hydroxylated wurtzite ZnO(0001) (5.6 bridging OH/nm²), surface Zn atom (bonded to 3 O, and to C of the adsorbate; 1.0 Å below the adsorbate-free surface's top heavy atom) beside reacted AlMe3 (split into C2H6Al (on O) and CH3 (on Zn)), coverage 0.92 per nm² by PBEsol ΔSCF on r2SCAN+rVV10 geometries (remark: its lab check passed, but had no case like this; the slab has an unscreened polarization field; the slab's own field lowers the top's lines by roughly 0.2 eV against the substrate's; other products may be lower) → Zn 2p3/2 CLS relative to the substrate component -0.29 eV